First-principles data

r²SCAN-L gives a neutral C vacancy (next to 2 Hf and 4 Nb) in HfNb5C4 (P-1) (30-atom cell, from the pure elements) (remark: doubtful: it includes the strain energy of another functional's geometry) a formation energy of 1.93 eV.